DFT results

clean (0001) surface of ruthenium, reaction SiH2(NEt2)2 → C8H21N2Si* + H* (by C-H scission; SiH2(NEt2)2 = bis(diethylamino)silane), 1.57 nm² cell / r2SCAN+rVV10 (remark: other bonds change too) / d_TS(C–H) of the bond cleaved in the reaction 1.55 Å / lower bound on the imaginary frequency of the transition state 999 cm-1
clean (110) surface of tungsten, reaction SiMe2(NMe2)2 → C6H17N2Si* + H* (by C-H scission; SiMe2(NMe2)2 = bis(dimethylamino)dimethylsilane), 1.13 nm² cell / r2SCAN+rVV10 / d_TS(C–H) of the bond cleaved in the reaction 1.41 Å / lower bound on the imaginary frequency of the transition state 958 cm-1 / ZPE contribution to the energy of the transition state measured from the separated reactants -0.09 eV